Simulation summary

gas-phase reaction Rh(allyl)3 → Rh(allyl)2 + allyl; a collision-limit estimate on ωB97M(2)//PBE0-D3(BJ) (remark: not checked against measurements; far from the other functionals); upper bound on log10(k∞/s⁻¹) at 200 °C -6.9; upper bound on log10(k∞/s⁻¹) at 300 °C -2.3; upper bound on log10(k∞/s⁻¹) at 400 °C 1.0
LuPt (Pnma), crystal structure from r²SCAN, cell edges b, c, a in order of increasing length; r2SCAN + spin-orbit coupling + Boltzmann transport with a constant mean free path (remark: the same calculation in r2SCAN missed its lab check; a component's sign depends on the scattering that is assumed); ordinary R_H (B ∥ a, B → 0, 295 K) -0.251 ×10⁻¹⁰ m³/C; ordinary low-field Hall coefficient R_H for B ∥ b at 295 K (negative for electrons) -1.41 ×10⁻¹⁰ m³/C; ordinary weak-field Hall coefficient at 295 K with the field along the c axis (negative for electron-like carriers) 1.98 ×10⁻¹⁰ m³/C; orientation-averaged normal Hall coefficient at 295 K (low field, negative for n-type conduction) 0.107 ×10⁻¹⁰ m³/C